Simulation summary

| formula | symmetry | case | method | remark | result |
|---|---|---|---|---|---|
| SnSb | P6/mmm | at 1.5 GPa | DFT-LDA | - | lowest optical phonon at the zone centre (negative if imaginary) 25.16 cm⁻¹ |
| NbVN2 | Pmm2 | -0.8% biaxial strain in the (001) plane | DFT (PBE) | - | lowest optical phonon at the zone centre (negative if imaginary) 255.2 cm⁻¹ |
| Ga2AlNAs2 | P3m1 | - | DFT (PBEsol) | - | lowest optical phonon at the zone centre (negative if imaginary) 54.16 cm⁻¹ |
| InAl5P6 | Cm | - | PET-OMAD-S (machine-learned potential) | - | lowest optical phonon at the zone centre (negative if imaginary) 62.04 cm⁻¹ |
| wurtzite AlN | - | +2% uniaxial strain along [11-20], other dimensions held | MEAM (force field) | - | lowest optical phonon at the zone centre (negative if imaginary) 198.1 cm⁻¹ |
| cubic Cs2AgInCl6 | - | at 1.5 GPa | DFT (PBE) | - | lowest optical phonon at the zone centre (negative if imaginary) 31.78 cm⁻¹; birefringence (extraordinary less ordinary index) 0.000 |
| Pt2Bi | P4/nmm | - | SevenNet-l3i5 (machine-learned potential) | doubtful: it relaxed to a cell whose proportions differ from the given one's by over 8% | lowest optical phonon at the zone centre (negative if imaginary) 44.52 cm⁻¹ |
| rock-salt TiN | Fm-3m | +1.5% biaxial strain in the (110) plane, other dimensions held | PET-OMat-S (machine-learned potential) | - | lowest optical phonon at the zone centre (negative if imaginary) 447.0 cm⁻¹ |